Computed values

optB88-vdW//r²SCAN+rVV10 run on OH-terminated α-cristobalite SiO₂(101) (single silanols, 4.9 OH/nm²), MoOCl4 adsorbed, 1.63 nm² cell (remark: not checked against measurements) finished: molecular adsorption energy (negative if bound) = -0.99 eV